Relaxed structures from a DFT study of these cases:
- an O vacancy with added 2 H near the interface of SiO2 on the polar faces of 4H-SiC (model 3)
- an O vacancy near the interface of SiO2 on the polar faces of 4H-SiC (model 3)

They can include metastable forms and reference structures, such as a clean host or a free molecule. Learned potentials proposed many of the starting structures, and made any amorphous part.

A periodic cell (C91H10O61Si119, charge -1, net moment 1 μB), relaxed in HSE06:
281
Lattice="11.0972 0 0 -0.4268 11.089 0 -0.2774 0.1456 26.3739" pbc="T T T"
C 4.109 4.498 0.611
C 3.266 7.487 0.59
C 8.024 0.793 0.68
C 5.021 1.53 0.709
C 10.122 3.017 0.739
C 7.125 3.769 0.683
C 5.5 9.649 0.686
C 0.03 0.058 0.755
C 1.949 2.186 0.755
C 1.146 5.224 0.753
C 9.288 5.972 0.797
C 6.304 6.714 0.767
C 0.326 8.176 0.799
C 8.505 8.984 0.821
C 2.403 10.415 0.836
Si 3.705 2.754 1.249
Si 9.764 1.269 1.288
Si 6.729 2.032 1.321
Si 8.84 4.247 1.331
Si 5.838 4.986 1.313
Si 2.857 5.744 1.275
Si 5.003 7.944 1.31
Si 4.179 10.889 1.292
Si 0.719 3.501 1.351
Si -0.113 6.459 1.378
Si 8.021 7.208 1.357
Si 2.022 8.662 1.38
Si 10.223 9.45 1.418
Si 7.169 10.186 1.376
Si 1.619 0.548 1.63
C 9.725 1.278 3.204
C 6.722 2.025 3.204
C 3.717 2.764 3.17
C 0.742 3.501 3.236
C 8.849 4.239 3.219
C 5.852 4.982 3.198
C 2.879 5.733 3.182
C 8.011 7.218 3.236
C 5.003 7.944 3.201
C 7.161 10.165 3.243
C 4.163 10.89 3.2
C -0.103 6.461 3.255
C 2.036 8.668 3.262
C 10.173 9.429 3.288
C 1.61 0.546 3.416
Si 8.435 2.511 3.845
Si 5.431 3.258 3.828
Si 2.454 4.003 3.837
Si 7.571 5.477 3.845
Si 4.579 6.218 3.839
Si 6.296 0.3 3.854
Si 3.341 1.051 3.893
Si 0.306 1.795 3.915
Si 10.56 4.738 3.869
Si 1.606 6.946 3.878
Si 9.722 7.697 3.886
Si 6.718 8.434 3.855
Si 3.739 9.172 3.868
Si 8.875 10.655 3.88
Si 0.764 9.888 3.951
C 6.3 0.296 5.74
C 8.435 2.513 5.736
C 5.44 3.257 5.72
C 2.461 4.001 5.735
C 7.576 5.476 5.734
C 4.585 6.218 5.73
C 6.72 8.43 5.742
C 3.33 1.047 5.771
C 0.319 1.789 5.787
C 10.57 4.74 5.756
C 1.61 6.952 5.763
C 9.719 7.695 5.768
C 3.739 9.176 5.756
C 0.761 9.902 5.817
C 8.868 10.649 5.764
Si 1.613 0.555 6.409
Si 9.712 1.287 6.393
Si 6.723 2.024 6.358
Si 3.741 2.774 6.378
Si 0.756 3.514 6.394
Si 8.862 4.243 6.366
Si 5.865 4.984 6.357
Si 2.886 5.722 6.382
Si -0.097 6.464 6.396
Si 8.008 7.2 6.373
Si 5.013 7.938 6.375
Si 2.041 8.671 6.414
Si 10.142 9.415 6.414
Si 7.156 10.151 6.377
Si 4.172 10.897 6.391
C 6.723 2.02 8.232
C 8.873 4.246 8.239
C 5.864 4.984 8.235
C 8.016 7.202 8.247
C 1.612 0.556 8.29
C 9.719 1.281 8.26
C 3.736 2.771 8.253
C 0.762 3.513 8.274
C 2.882 5.724 8.264
C -0.089 6.473 8.278
C 5.011 7.935 8.254
C 2.038 8.676 8.294
C 10.147 9.417 8.291
C 7.159 10.144 8.255
C 4.167 10.896 8.265
Si 7.159 3.75 8.847
Si 10.997 0.055 8.926
Si 8.01 0.787 8.876
Si 5.011 1.54 8.889
Si 2.041 2.284 8.929
Si 10.148 3.004 8.892
Si 4.152 4.488 8.892
Si 1.181 5.235 8.922
Si 9.299 5.975 8.89
Si 6.31 6.714 8.867
Si 3.309 7.438 8.923
Si 0.332 8.196 8.945
Si 8.445 8.917 8.919
Si 5.448 9.66 8.888
Si 2.462 10.403 8.92
C 8.007 0.778 10.738
C 7.163 3.755 10.702
C 6.318 6.72 10.732
C 5.006 1.54 10.768
C 2.045 2.291 10.829
C 10.149 2.995 10.763
C 4.142 4.489 10.773
C 1.176 5.236 10.814
C 9.316 5.976 10.766
C 3.302 7.432 10.822
C 8.457 8.908 10.818
C 5.447 9.654 10.763
C 2.463 10.406 10.805
C -0.526 11.147 10.808
C 0.341 8.208 10.851
Si 6.738 2.033 11.333
Si 8.872 4.238 11.35
Si 5.873 4.989 11.296
Si 1.607 0.559 11.434
Si 9.686 1.284 11.438
Si 0.733 3.511 11.439
Si 8.025 7.162 11.431
Si 5.027 7.923 11.383
Si 7.161 10.149 11.384
Si 4.178 10.896 11.397
Si 3.762 2.781 11.48
Si 2.871 5.702 11.473
Si -0.088 6.478 11.456
Si 2.055 8.696 11.485
Si 10.152 9.442 11.496
C 6.73 2.021 13.142
C 5.845 5.008 13.094
C 8.891 4.263 13.163
C 7.145 10.124 13.249
C 1.623 0.583 13.307
C 9.651 1.277 13.298
C 0.704 3.524 13.33
C 8.025 7.123 13.336
C 5.032 7.897 13.25
C 4.196 10.89 13.275
C 3.788 2.791 13.439
C 2.861 5.686 13.421
C -0.062 6.498 13.356
C 2.091 8.719 13.416
C 10.158 9.457 13.441
Si 6.332 0.352 13.772
Si 4.63 6.155 13.842
Si 6.751 8.368 13.816
Si 3.361 1.032 13.906
Si 0.242 1.78 13.875
Si 5.649 3.341 13.912
Si 10.496 4.777 13.88
Si 7.51 5.28 13.896
Si 8.304 2.663 14.024
Si 2.394 3.922 14.041
Si 1.638 6.997 14.015
Si 9.711 7.691 13.982
Si 3.866 9.171 13.958
Si 0.802 9.985 14.018
Si 8.796 10.683 13.956
C 7.042 3.874 15.132
H 0.157 1.756 15.34
O 6.427 0.517 15.396
O 6.729 8.268 15.441
O 3.397 0.839 15.534
O 10.181 4.978 15.494
O 4.803 6.003 15.463
H 9.695 7.683 15.463
O 4.246 9.139 15.594
O 8.485 10.695 15.603
O 2.127 3.687 15.678
O 1.707 7.179 15.664
O 0.978 10.203 15.667
H 7.111 3.813 16.209
Si 7.14 11.111 16.421
Si 2.31 0.173 16.523
Si 5.589 8.76 16.47
O 1.466 1.4 17.134
Si 1.501 3.015 17.056
Si 10.498 4.886 17.056
Si 4.717 6.092 17.055
Si 1.832 6.768 17.217
O -0.076 3.387 17.332
O 6.354 9.948 17.267
O 7.921 1.2 17.453
O 0.639 5.78 17.54
O 3.191 5.98 17.515
O 5.275 7.551 17.498
O 5.473 4.881 17.795
O 2.618 10.596 17.795
O 9.335 5.51 18.011
H 2.327 3.514 18.152
O 1.747 7.888 18.385
Si 7.601 1.679 18.93
O 7.035 3.191 18.979
Si 5.723 4.112 19.183
Si 9.608 6.273 19.431
O 10.481 7.654 19.446
Si 2.537 10.557 19.401
O 4.482 3.173 19.634
O 6.52 0.71 19.668
Si 0.88 8.234 19.714
O 8.984 1.613 19.778
O 3.805 9.647 19.881
O 1.134 9.841 19.858
O 3.033 0.964 20.05
O 8.154 6.691 19.982
O 5.984 5.215 20.334
O 10.377 5.178 20.366
O 5.846 7.868 20.491
Si 3.837 2.189 20.752
Si 6.756 6.563 20.763
Si 4.752 8.952 20.994
O 1.346 7.626 21.158
Si 6.267 0.611 21.271
Si 9.039 1.681 21.38
O 5.004 1.531 21.663
O 2.922 3.069 21.747
O 5.574 10.165 21.704
O 9.428 3.166 21.833
Si 10.341 4.489 21.82
O 10.101 0.643 22.005
O 7.585 1.239 21.97
O 3.789 8.164 22.016
O 2.792 5.718 22.092
O 7.106 6.404 22.343
Si 2.46 7.295 22.285
O 0.693 4.162 22.427
Si 2.292 4.271 22.615
O 9.618 5.529 22.8
O 8.761 9.629 23.278
Si 8.228 5.998 23.42
Si 9.495 11.062 23.454
O 2.027 7.608 23.853
O -0.133 11.057 24.124
O 2.694 4.201 24.199
O 8.652 7.273 24.297
Si 8.064 8.74 24.435
O 9.009 0.82 24.471
O 7.708 4.934 24.489
O 6.459 8.64 24.535
O 5.251 4.102 24.627
O 7.149 2.44 24.675
O 3.968 9.105 24.694
O 5.943 11.116 24.686
O 4.072 6.399 24.766
Si 3.9 4.818 25.117
Si 3.17 7.729 25.053
Si 7.581 0.998 25.204
Si 6.738 3.879 25.207
Si 5.383 9.681 25.209
Si 0.815 0.406 25.579
O 1.358 1.974 25.728
O 8.55 9.413 25.811
O 1.736 10.563 25.802
H 4.75 1.659 25.985
H 9.881 3.185 26.016
H 0.815 5.36 26.03
H 6.046 6.86 26.047
H 9.041 6.135 26.082
H 0.047 8.334 26.077

A periodic cell (C91H10O61Si119), relaxed in HSE06:
281
Lattice="11.0972 0 0 -0.4268 11.089 0 -0.2774 0.1456 26.3739" pbc="T T T"
C 4.109 4.5 0.612
C 3.265 7.49 0.593
C 8.024 0.794 0.682
C 5.02 1.532 0.711
C 10.121 3.019 0.741
C 7.125 3.772 0.683
C 5.498 9.651 0.688
C 0.029 0.06 0.759
C 1.948 2.188 0.758
C 1.144 5.226 0.756
C 9.287 5.974 0.8
C 6.303 6.716 0.77
C 0.325 8.179 0.802
C 8.504 8.986 0.824
C 2.403 10.418 0.84
Si 3.704 2.756 1.247
Si 9.763 1.27 1.287
Si 6.729 2.034 1.318
Si 0.718 3.503 1.35
Si 8.839 4.249 1.33
Si 5.838 4.987 1.31
Si 2.856 5.746 1.274
Si 5.001 7.946 1.309
Si 4.178 10.891 1.292
Si -0.114 6.462 1.378
Si 8.02 7.21 1.358
Si 2.021 8.664 1.381
Si 10.221 9.452 1.418
Si 7.167 10.188 1.376
Si 1.617 0.55 1.632
C 9.723 1.281 3.208
C 6.721 2.027 3.205
C 3.715 2.766 3.172
C 0.74 3.503 3.239
C 8.847 4.242 3.222
C 5.851 4.985 3.2
C 2.878 5.736 3.184
C 8.009 7.221 3.24
C 5.002 7.946 3.204
C 7.16 10.167 3.246
C 4.162 10.893 3.205
C -0.104 6.464 3.259
C 2.034 8.671 3.267
C 10.171 9.431 3.292
C 1.608 0.549 3.42
Si 8.433 2.514 3.842
Si 5.43 3.26 3.825
Si 2.452 4.007 3.835
Si 7.569 5.479 3.842
Si 4.577 6.22 3.836
Si 6.295 0.303 3.852
Si 3.339 1.053 3.892
Si 0.305 1.798 3.914
Si 10.559 4.741 3.867
Si 1.605 6.949 3.876
Si 9.72 7.701 3.886
Si 6.716 8.437 3.853
Si 3.737 9.174 3.866
Si 8.873 10.658 3.879
Si 0.762 9.891 3.952
C 6.297 0.299 5.743
C 8.433 2.516 5.739
C 5.438 3.26 5.723
C 2.459 4.005 5.736
C 7.574 5.479 5.737
C 4.583 6.221 5.731
C 6.718 8.433 5.745
C 3.326 1.05 5.776
C 0.317 1.792 5.791
C 10.569 4.744 5.758
C 1.609 6.956 5.766
C 9.717 7.7 5.774
C 3.736 9.178 5.759
C 0.758 9.906 5.823
C 8.866 10.653 5.769
Si 1.608 0.558 6.41
Si 9.71 1.29 6.388
Si 6.72 2.026 6.352
Si 3.738 2.778 6.373
Si 0.755 3.519 6.39
Si 8.861 4.247 6.36
Si 5.862 4.988 6.351
Si 2.884 5.725 6.379
Si -0.097 6.469 6.392
Si 8.005 7.205 6.368
Si 5.011 7.941 6.373
Si 2.039 8.674 6.412
Si 10.14 9.42 6.416
Si 7.153 10.154 6.373
Si 4.169 10.899 6.386
C 6.72 2.022 8.233
C 8.872 4.251 8.24
C 5.861 4.989 8.235
C 8.012 7.207 8.249
C 1.604 0.56 8.303
C 9.716 1.286 8.261
C 3.732 2.776 8.254
C 0.761 3.518 8.277
C 2.881 5.728 8.268
C -0.089 6.479 8.28
C 5.009 7.938 8.259
C 2.036 8.679 8.299
C 10.144 9.426 8.303
C 7.156 10.146 8.259
C 4.162 10.896 8.265
Si 7.155 3.757 8.832
Si 10.988 0.064 8.935
Si 8.01 0.787 8.865
Si 5.002 1.541 8.873
Si 2.039 2.289 8.926
Si 10.149 3.007 8.88
Si 4.151 4.493 8.889
Si 1.18 5.241 8.918
Si 9.299 5.984 8.877
Si 6.307 6.716 8.865
Si 3.307 7.442 8.922
Si 0.33 8.201 8.943
Si 8.442 8.92 8.918
Si 5.444 9.662 8.884
Si 2.458 10.407 8.918
C 8.008 0.777 10.737
C 7.16 3.76 10.692
C 6.317 6.72 10.739
C -0.115 0.074 10.844
C 4.993 1.539 10.754
C 2.044 2.296 10.835
C 10.152 2.998 10.76
C 4.144 4.493 10.78
C 1.176 5.243 10.819
C 9.318 5.989 10.757
C 3.3 7.437 10.827
C 8.453 8.909 10.826
C 5.444 9.656 10.767
C 2.456 10.412 10.81
C 0.337 8.218 10.857
Si 6.722 2.027 11.275
Si 8.879 4.253 11.299
Si 5.873 4.991 11.298
Si 1.606 0.566 11.44
Si 9.672 1.304 11.443
Si 0.739 3.519 11.435
Si 8.023 7.163 11.428
Si 5.024 7.924 11.384
Si 7.157 10.145 11.381
Si 4.172 10.897 11.39
Si 3.762 2.784 11.472
Si 2.873 5.708 11.476
Si -0.087 6.487 11.452
Si 2.053 8.701 11.484
Si 10.146 9.444 11.504
C 6.718 2.007 13.083
C 8.906 4.265 13.115
C 5.856 4.998 13.111
C 1.616 0.591 13.315
C 0.711 3.531 13.332
C 5.033 7.892 13.256
C 7.146 10.122 13.254
C 4.196 10.892 13.275
C 9.617 1.321 13.377
C 3.798 2.789 13.45
C 2.869 5.689 13.432
C -0.062 6.504 13.359
C 8.029 7.114 13.35
C 2.088 8.726 13.416
C 10.15 9.47 13.453
Si 6.33 0.344 13.764
Si 8.281 2.671 13.848
Si 6.747 8.363 13.827
Si 3.361 1.029 13.918
Si 0.262 1.797 13.902
Si 5.652 3.312 13.876
Si 10.506 4.784 13.873
Si 7.538 5.274 13.864
Si 4.637 6.151 13.855
Si 1.644 7.004 14.021
Si 9.715 7.695 13.996
Si 3.862 9.169 13.958
Si 0.803 9.989 14.031
Si 8.781 10.674 13.99
Si 2.403 3.929 14.054
C 7.164 3.745 15.088
O 6.464 0.57 15.378
H 0.19 1.762 15.363
O 3.404 0.829 15.541
O 10.14 4.934 15.479
O 4.867 5.954 15.466
H 9.702 7.681 15.476
O 6.727 8.272 15.451
O 4.241 9.139 15.59
O 8.474 10.696 15.628
O 2.132 3.681 15.682
O 1.718 7.2 15.662
O 0.975 10.212 15.674
H 7.168 3.742 16.172
Si 7.123 11.116 16.442
Si 2.317 0.17 16.54
Si 5.574 8.755 16.476
Si 10.487 4.876 17.047
O 1.48 1.404 17.142
Si 1.502 3.019 17.07
Si 4.727 6.072 17.06
Si 1.837 6.763 17.213
O -0.085 3.375 17.313
O 6.314 9.963 17.263
O 7.918 1.21 17.459
O 0.641 5.765 17.487
O 3.194 5.958 17.479
O 5.266 7.541 17.494
O 5.485 4.863 17.794
O 2.624 10.584 17.801
O 9.335 5.508 18
H 2.314 3.532 18.167
O 1.755 7.859 18.395
Si 7.606 1.679 18.95
O 7.041 3.19 18.988
Si 5.723 4.103 19.196
Si 9.605 6.262 19.433
O 10.484 7.638 19.436
Si 2.54 10.547 19.412
O 4.481 3.162 19.63
O 6.526 0.701 19.671
Si 0.881 8.219 19.721
O 8.992 1.61 19.783
O 3.81 9.639 19.883
O 1.135 9.827 19.85
O 3.031 0.957 20.049
O 8.149 6.675 19.976
O 5.973 5.215 20.336
O 10.378 5.16 20.352
O 5.848 7.864 20.49
Si 3.835 2.182 20.756
Si 6.755 6.558 20.77
Si 4.754 8.945 21.003
O 1.343 7.616 21.163
Si 6.27 0.604 21.278
Si 9.044 1.679 21.39
O 5.005 1.524 21.662
O 2.922 3.066 21.745
O 5.577 10.158 21.709
O 9.427 3.166 21.838
Si 10.344 4.487 21.819
O 10.104 0.639 22.01
O 7.587 1.239 21.97
O 3.787 8.158 22.019
O 2.793 5.713 22.095
O 7.107 6.399 22.346
Si 2.459 7.288 22.292
O 0.694 4.16 22.425
Si 2.294 4.267 22.619
O 9.624 5.544 22.782
O 8.758 9.626 23.283
Si 8.235 5.996 23.42
Si 9.495 11.057 23.46
O 2.023 7.607 23.857
O -0.133 11.052 24.128
O 2.698 4.196 24.201
O 8.65 7.269 24.303
Si 8.062 8.736 24.439
O 9.009 0.821 24.473
O 7.73 4.919 24.483
O 6.457 8.635 24.541
O 5.259 4.118 24.626
O 7.139 2.435 24.678
O 3.965 9.107 24.696
O 5.944 11.112 24.686
O 4.068 6.402 24.769
Si 3.902 4.82 25.116
Si 3.167 7.732 25.055
Si 7.58 0.996 25.204
Si 6.743 3.88 25.204
Si 5.382 9.68 25.209
Si 0.815 0.406 25.581
O 1.358 1.976 25.732
O 8.549 9.412 25.814
O 1.736 10.564 25.807
H 4.749 1.66 25.987
H 9.879 3.187 26.018
H 0.812 5.363 26.032
H 9.04 6.139 26.085
H 6.045 6.863 26.05
H 0.046 8.336 26.08

A periodic cell (C91H10O61Si119, charge -2), relaxed in HSE06:
281
Lattice="11.0972 0 0 -0.4268 11.089 0 -0.2774 0.1456 26.3739" pbc="T T T"
C 4.1 4.5 0.609
C 3.256 7.49 0.586
C 8.015 0.794 0.679
C 5.008 1.532 0.708
C 1.938 2.191 0.75
C 10.112 3.017 0.739
C 7.113 3.771 0.686
C 5.491 9.646 0.685
C 0.02 0.059 0.756
C 1.137 5.227 0.75
C 9.278 5.974 0.799
C 6.294 6.717 0.768
C 0.315 8.179 0.802
C 8.494 8.986 0.827
C 2.395 10.419 0.836
Si 3.692 2.758 1.244
Si 9.754 1.27 1.291
Si 6.718 2.027 1.327
Si 8.833 4.248 1.338
Si 5.826 4.993 1.318
Si 2.849 5.747 1.278
Si 4.991 7.944 1.314
Si 4.173 10.888 1.298
Si 0.71 3.504 1.354
Si -0.12 6.46 1.383
Si 8.01 7.209 1.359
Si 2.017 8.664 1.384
Si 10.212 9.454 1.423
Si 7.156 10.191 1.383
Si 1.608 0.554 1.631
C 9.718 1.282 3.209
C 6.718 2.026 3.206
C 3.712 2.768 3.165
C 0.738 3.503 3.239
C 8.845 4.242 3.222
C 5.847 4.984 3.2
C 2.873 5.737 3.184
C 8.006 7.219 3.238
C 5.001 7.946 3.207
C 7.157 10.167 3.249
C 4.157 10.893 3.202
C -0.109 6.465 3.258
C 2.033 8.67 3.264
C 10.168 9.433 3.291
C 1.605 0.55 3.416
Si 6.291 0.305 3.848
Si 8.43 2.517 3.843
Si 5.431 3.258 3.829
Si 2.453 4.007 3.833
Si 7.568 5.476 3.845
Si 4.577 6.22 3.834
Si 3.343 1.054 3.892
Si 0.303 1.799 3.913
Si 10.557 4.74 3.865
Si 1.603 6.95 3.874
Si 9.719 7.702 3.888
Si 6.717 8.438 3.858
Si 3.737 9.177 3.863
Si 0.766 9.89 3.95
Si 8.871 10.658 3.879
C 6.31 0.301 5.741
C 8.446 2.517 5.739
C 5.451 3.262 5.724
C 2.472 4.006 5.735
C 7.587 5.483 5.737
C 4.596 6.223 5.731
C 6.732 8.434 5.747
C 3.339 1.052 5.773
C 0.33 1.794 5.791
C 10.581 4.745 5.757
C 1.621 6.956 5.765
C 9.728 7.701 5.774
C 3.75 9.179 5.757
C 0.771 9.908 5.817
C 8.878 10.656 5.768
Si 1.622 0.559 6.407
Si 9.721 1.292 6.39
Si 6.731 2.03 6.354
Si 3.75 2.779 6.376
Si 0.766 3.52 6.39
Si 8.87 4.248 6.363
Si 5.875 4.988 6.353
Si 2.896 5.725 6.379
Si -0.087 6.471 6.393
Si 8.016 7.207 6.373
Si 5.023 7.942 6.373
Si 2.05 8.677 6.411
Si 10.152 9.421 6.414
Si 7.164 10.155 6.374
Si 4.179 10.901 6.386
C 6.725 2.023 8.236
C 8.876 4.251 8.242
C 5.865 4.99 8.238
C 1.61 0.559 8.299
C 9.72 1.286 8.264
C 3.737 2.776 8.259
C 0.766 3.518 8.276
C 2.886 5.727 8.269
C -0.086 6.479 8.281
C 8.017 7.207 8.254
C 5.014 7.938 8.261
C 2.042 8.678 8.298
C 10.151 9.425 8.299
C 7.16 10.148 8.258
C 4.167 10.898 8.266
Si 7.158 3.757 8.837
Si 10.995 0.064 8.934
Si 8.012 0.789 8.87
Si 5.009 1.541 8.879
Si 2.04 2.286 8.926
Si 10.152 3.008 8.884
Si 4.157 4.493 8.896
Si 1.184 5.241 8.919
Si 9.302 5.983 8.882
Si 6.31 6.715 8.871
Si 3.31 7.441 8.924
Si 0.334 8.201 8.941
Si 8.447 8.924 8.917
Si 5.448 9.663 8.886
Si 2.462 10.406 8.916
C 8.006 0.778 10.74
C 7.159 3.759 10.697
C 6.314 6.717 10.746
C -0.111 0.07 10.836
C 4.996 1.54 10.762
C 2.04 2.293 10.827
C 10.15 2.998 10.764
C 4.146 4.492 10.788
C 1.177 5.241 10.817
C 9.317 5.988 10.762
C 3.3 7.436 10.829
C 8.455 8.912 10.818
C 5.444 9.654 10.768
C 2.457 10.41 10.809
C 0.337 8.216 10.856
Si 6.725 2.03 11.296
Si 8.876 4.251 11.315
Si 5.877 4.987 11.319
Si 1.605 0.566 11.435
Si 9.675 1.297 11.442
Si 0.737 3.516 11.434
Si 8.021 7.169 11.427
Si 5.026 7.922 11.387
Si 7.16 10.148 11.382
Si 4.175 10.898 11.393
Si 3.757 2.782 11.475
Si 2.876 5.705 11.477
Si -0.087 6.483 11.452
Si 2.054 8.698 11.482
Si 10.144 9.446 11.499
C 6.727 2.014 13.1
C 8.905 4.265 13.128
C 5.865 4.994 13.128
C 1.618 0.586 13.316
C 0.717 3.527 13.33
C 8.032 7.122 13.338
C 5.036 7.895 13.26
C 7.149 10.121 13.254
C 4.196 10.891 13.279
C 9.626 1.314 13.364
C 3.794 2.786 13.438
C 2.869 5.687 13.434
C -0.059 6.505 13.359
C 2.092 8.722 13.418
C 10.156 9.466 13.452
Si 6.333 0.347 13.757
Si 4.64 6.151 13.845
Si 6.755 8.364 13.814
Si 3.362 1.032 13.908
Si 0.261 1.795 13.89
Si 8.29 2.674 13.894
Si 5.658 3.312 13.922
Si 10.511 4.781 13.863
Si 7.545 5.273 13.911
Si 2.406 3.924 14.041
Si 1.644 7 14.016
Si 9.714 7.692 13.987
Si 3.867 9.17 13.956
Si 0.803 9.985 14.022
Si 8.788 10.675 13.973
C 7.172 3.747 15.119
O 6.452 0.541 15.381
H 0.189 1.77 15.355
O 6.734 8.277 15.445
O 3.4 0.839 15.539
O 10.194 4.941 15.483
O 4.843 5.979 15.468
H 9.698 7.673 15.47
O 4.241 9.135 15.598
O 8.484 10.694 15.623
O 2.135 3.682 15.684
O 1.717 7.186 15.668
O 0.976 10.206 15.674
H 7.178 3.74 16.202
Si 7.13 11.107 16.426
Si 2.316 0.17 16.525
Si 5.583 8.755 16.467
Si 10.507 4.877 17.047
O 1.478 1.396 17.149
Si 1.511 3.012 17.06
Si 4.729 6.083 17.055
Si 1.843 6.763 17.215
O -0.068 3.38 17.34
O 6.33 9.955 17.268
O 7.916 1.199 17.456
O 0.648 5.772 17.528
O 3.202 5.972 17.509
O 5.28 7.545 17.499
O 5.486 4.868 17.791
O 2.625 10.586 17.794
O 9.345 5.505 18
H 2.332 3.515 18.157
O 1.756 7.873 18.392
Si 7.601 1.672 18.939
O 7.042 3.187 18.99
Si 5.727 4.106 19.185
Si 9.609 6.265 19.425
O 10.483 7.647 19.438
Si 2.539 10.551 19.4
O 4.486 3.165 19.63
O 6.514 0.705 19.668
Si 0.883 8.225 19.716
O 8.984 1.598 19.78
O 1.134 9.835 19.85
O 3.806 9.642 19.881
O 3.03 0.96 20.043
O 8.152 6.681 19.966
O 5.978 5.216 20.329
O 10.376 5.171 20.36
O 5.852 7.868 20.485
Si 3.832 2.186 20.75
Si 6.759 6.561 20.762
Si 4.753 8.945 20.996
O 1.344 7.625 21.16
Si 6.261 0.607 21.274
Si 9.037 1.674 21.386
O 4.995 1.523 21.661
O 2.914 3.07 21.735
O 5.574 10.16 21.701
O 9.428 3.162 21.823
Si 10.338 4.487 21.82
O 10.091 0.63 22.008
O 7.576 1.247 21.964
O 3.79 8.151 22.006
O 2.782 5.714 22.082
O 7.109 6.398 22.335
Si 2.458 7.29 22.293
O 0.69 4.157 22.42
Si 2.29 4.269 22.618
O 9.613 5.531 22.79
O 8.747 9.622 23.279
Si 8.223 5.992 23.426
Si 9.481 11.054 23.466
O 2.019 7.612 23.849
O -0.147 11.053 24.127
O 2.694 4.195 24.193
O 8.642 7.271 24.293
Si 8.047 8.736 24.442
O 8.987 0.824 24.458
O 7.708 4.915 24.476
O 6.443 8.632 24.527
O 5.247 4.114 24.617
O 7.126 2.435 24.674
O 3.959 9.105 24.681
O 5.935 11.108 24.677
O 4.054 6.398 24.752
Si 3.895 4.82 25.125
Si 3.162 7.732 25.063
Si 7.564 0.996 25.212
Si 6.726 3.876 25.216
Si 5.372 9.676 25.216
Si 0.803 0.405 25.587
O 1.337 1.977 25.72
O 8.53 9.416 25.811
O 1.726 10.565 25.798
H 4.737 1.66 25.984
H 9.87 3.185 26.016
H 0.801 5.365 26.027
H 6.038 6.863 26.048
H 9.034 6.136 26.085
H 0.035 8.339 26.08
